DFT results

Crystal  Symmetry  System  Functional  Remark  Result
ZnAsP  C2, #5  with the lattice vectors of HgAsP  BEEF-vdW  doubtful  density of states within about 0.2 eV of the Fermi level 0.314 states/eV per atom
Hf2ZrCo  Cmc21  -  r²SCAN  -  density of states within about 0.2 eV of the Fermi level 1.191 states/eV per atom
Mo2SnC  R3m, #160  -  r²SCAN  -  density of states within about 0.2 eV of the Fermi level 0.677 states/eV per atom; mean Fermi velocity 4.092 10⁵ m/s
vanadium  Im-3m, #229  +2.25% [111] uniaxial strain, lateral dimensions fixed  HSE06  -  density of states within about 0.2 eV of the Fermi level 1.336 states/eV per atom; mean Fermi velocity 5.131 10⁵ m/s; energy relative to the unstrained cell 3.408 meV/atom; uniaxial stress, positive in tension 4.252 GPa
Y2Pt3PdZn2  P3m1, #156  -  N12  -  density of states within about 0.2 eV of the Fermi level 0.405 states/eV per atom
SrScAg2Ga2  P-3m1, #164  [0001] axis strained uniaxially by +2.25%  HSE06  -  density of states within about 0.2 eV of the Fermi level 0.377 states/eV per atom; energy relative to the unstrained cell 3.280 meV/atom; uniaxial stress, positive in tension 2.006 GPa
BaCa3Sn2Sb4  C2  at 1 GPa  PBEsol  -  density of states within about 0.2 eV of the Fermi level 0.377 states/eV per atom
Ti2ZnGa  P4/mmm, #123  (001) biaxial strain, ε = +1.2%  AM05  -  density of states within about 0.2 eV of the Fermi level 0.899 states/eV per atom; mean Fermi velocity 2.515 10⁵ m/s; energy relative to the unstrained cell 1.403 meV/atom; mean in-plane stress, positive in tension 1.258 GPa
AsSb2Se4  R-3m  -  LDA  -  density of states within about 0.2 eV of the Fermi level 0.404 states/eV per atom
Cu5SnSi  P4/mmm, #123  -  TPSS  -  density of states within about 0.2 eV of the Fermi level 0.291 states/eV per atom
Ba2Cu4Sn3Bi  P-4m2, #115  -  HISS  -  density of states within about 0.2 eV of the Fermi level 0.379 states/eV per atom
RhZn7  Fm-3m  on the lattice of RhPd7  SG4  doubtful  density of states within about 0.2 eV of the Fermi level 0.339 states/eV per atom
Nb3Cr  C2/m, #12  -  PBEsol  -  density of states within about 0.2 eV of the Fermi level 1.053 states/eV per atom; mean Fermi velocity 4.231 10⁵ m/s; shear modulus (Hill average) 32.31 GPa; Young's modulus (Hill average) 91.87 GPa; Poisson's ratio (Hill average) 0.422; longitudinal speed of sound in a polycrystal 5.268 km/s
Nb3Au2  I4/mmm, #139  +3% [001] uniaxial strain, lateral dimensions fixed  vdW-DF2  -  density of states within about 0.2 eV of the Fermi level 0.761 states/eV per atom
Pt5LiAg2  I4/mmm, #139  (001) biaxial strain, ε = +3%  r²SCAN  -  density of states within about 0.2 eV of the Fermi level 0.598 states/eV per atom; mean in-plane stress, positive in tension 6.075 GPa
Ni5CuIn4  P4/mmm  -  PBEsol  -  density of states within about 0.2 eV of the Fermi level 0.487 states/eV per atom